DFT results

Sc3Se2S (Immm) was studied in SevenNet-0 (machine-learned potential), where its volume equals 19.7 Å³/atom. Nb3As (Pm-3n) was studied in DFT (r2SCAN), where its DOS within ~0.2 eV of EF equals 0.507 states/eV per atom. Within DFT (PBEsol), ordered Ge0.5Si0.5TiSb (P-4m2) is found to have an in-plane ρ0 × λ (⊥ c) of 12.77 10⁻¹⁶ Ω m², a c-axis resistivity scaling figure of merit (ρ0λ) of 46.03 10⁻¹⁶ Ω m², a ν (Hill average) of 0.179, a vL (polycrystal) of 5.969 km s⁻¹, a polycrystalline shear wave velocity of 3.734 km s⁻¹ and a Debye temperature from elastic constants of 468.1 K. Within PET-OMAD-S (machine-learned potential), In2Ga3As2Sb3 (R3m) is found to have a Hill-averaged shear modulus GH of 24.24 GPa, a polycrystalline Young's modulus (Hill) of 62.29 GPa, an elastic constant C11 of 82.63 GPa, an elastic constant C12 of 30.36 GPa, an elastic constant C13 of 28.11 GPa and an elastic constant C33 of 96.79 GPa. Within GFN1-xTB (tight binding), Al2InP3 (Pmn2_1) is found to have a volume of 23.0 Å³/atom. Within DFT (r2SCAN), NiIrGe4 (P4/mmm) is found to have an a of 4.106 angstrom, a unit-cell parameter c of 5.763 angstrom, a crystal density of 9.251 g/cc and a ⟨dNN⟩ of 2.485 angstrom. Mg2CdZnTe4 (P-4m2) (at 3 GPa) was studied in hybrid DFT (HSE06), where its calculated minimum vertical band gap equals 2.635 eV. Hg4BeSe5 (I-4) (+2% (001) biaxial strain, out-of-plane dimension fixed) was studied in DFT (PBEsol), where its min. optical phonon freq. at Γ (imag. as negative) equals 26.45 cm⁻¹. Within DFT (LDA), MoNaCl6 (R-3) is found to have a DOS within ~0.2 eV of EF of 0.635 states/eV per atom, a spin polarisation in the vicinity of the Fermi level of 87.65 % and a largest local spin magnetic moment μ_spin of 0.794 μB. ordered PbSi0.5Ge2.5 (Cm) was studied in DFT (r2SCAN), where its DOS within ~0.4 eV of EF equals 0.124 states/eV per atom, its maximum phonon frequency at Γ (simulation cell) equals 357.5 cm⁻¹ and its E_mix (ref. PbSi3 and PbGe3, both C2/m) equals 5.656 meV atom⁻¹. Sc2SiTe (R-3m) (under biaxial strain of +2% in the (10-10) plane) was studied in TPSS, where its calculated VBM–CBM gap equals 0.00 eV. Within DFT (PBEsol), IrNaF6 (R-3) (remark: doubtful: it relaxed to a cell whose proportions differ from the given one's by over 8%) is found to have an E_f of -1.88 eV atom⁻¹.